- Cr$_2$FeSrO$_8$ (P$\bar{3}$m1, no. 164): HSE net magnetization 0.33 Bohr magnetons per atom
- WMoNb$_2$S$_6$Se$_2$ (P1, no. 1): rev-vdW-DF2 average DOS within approximately ±0.4 eV of the Fermi level 0.514 states/eV per atom
- Co$_3$Pu (R$\bar{3}$m, no. 166): r²SCAN average DOS within approximately ±0.4 eV of the Fermi level 1.642 states/eV per atom, spin polarisation of the electronic states near the Fermi level -9.80 %, largest single-site spin moment (m$_{max}$) 4.313 μ_B
- Pd$_4$Co$_3$Fe$_8$Mn (P4mm, no. 99): GGA-PBEsol average DOS within approximately ±0.4 eV of the Fermi level 0.954 states/eV per atom, spin polarisation of the electronic states near the Fermi level -37.66 %, largest single-site spin moment (m$_{max}$) 2.991 μ_B
- Hg$_4$PbSe$_5$ (I$\bar{4}$m2, no. 119): r²SCAN calculated band gap 0.16 eV
- In4AlN4As (I-4m2): MACE-MPA-0 (machine-learned potential) E$_{form}$ -0.17 eV atom⁻¹
- CuNi (P3m1, no. 156), P = 8 GPa: rSCAN calculated band gap 0.00 eV
- Pd8Li (I4/mmm): vdW-DF3-opt1 average DOS within approximately ±0.2 eV of the Fermi level 1.301 states/eV per atom